Calculated properties

| crystal | symmetry | case | functional | result |
|---|---|---|---|---|
| Na3Sb(AsF6)2F6 | P-3 | - | DFT (r2SCAN) | formation energy -2.6 eV/atom |
| VSi2 | I4/mmm | - | DFT (r2SCAN) | maximum phonon frequency ω_max at the Gamma point (no NAC) 410 cm^-1; min. optical phonon freq. 305 cm^-1; root mean square phonon frequency ω_rms 281 cm^-1 |
| Mg6PdCu2 | I4/mmm | - | DFT (r2SCAN) | net magnetization 0.0 μB/atom |
| Li2ScCuSb2 | P3m1 | element: Sb | PBEsol, harmonic | 1D u_rms (Sb, 298 K, PBEsol) 0.091 Å |